Simulation summary

formula	symmetry	case	functional	remark	result
Cs2AgAlF6	R-3m	-	derived from G₀W₀@HSE06	-	ΔEg (G₀W₀ − HSE06) 2.32 eV
LaO3	Cmcm, orthorhombic	-	r2SCAN	-	G 38 GPa; E 101 GPa
Fe2P2O7	P-1	-	derived from the RPA on the spins' coupling (on r2SCAN+U's orbitals)	too small to rank the orders	ΔE_RPA = E(FM) − E(lowest antiparallel order) 1 meV per magnetic atom
ordered Hg0.25Cd0.75Te	P-43m, cubic	-	r2SCAN+rVV10	-	G 13 GPa; E 37 GPa
GaLiO2	P4/nmm, tetragonal	-	r2SCAN	-	heat of formation -1.93 eV/atom
In2Rh3Sn2	R-3m, rhombohedral	-	r2SCAN	-	heat of formation -0.47 eV/atom
ordered CdSiAs1.5P0.5	C2, monoclinic	-	GW (G₀W₀@r2SCAN)	-	calculated bandgap energy 1.81 eV
Au5Cu2	C2/c, monoclinic	(001) surface plane	r2SCAN	-	surface energy 1.03 J/m2
zircon GdO4V	-	transition: Néel	HSE06 fit to orders	-	mean-field Néel temperature T_N from HSE06 energy mapping 3 K; θCW (HSE06, fit to magnetic configurations) -3 K; HSE06 spin-wave bandwidth from exchange constants fitted to magnetic orderings 0.000 meV; magnon speed from a fit to HSE06 energies of magnetic configurations 0.1 km s⁻¹
H10N4NiO8S2	P-1, triclinic	(001) surface plane	r2SCAN+rVV10	-	surface energy 0.37 J/m2
CsK2Ag3As2	R-3m	-	HSE06	-	calculated bandgap energy 1.65 eV
NiO6V2	P-1, triclinic	element: Ni	PBEsol+U+V	-	average Hubbard interaction ⟨U⟩ by the linear-response (LR) method 8.90 eV; metal–ligand Hubbard ⟨V⟩ (LR) 1.25 eV; fraction of d character at the top of the valence band in PBEsol+U+V 10 %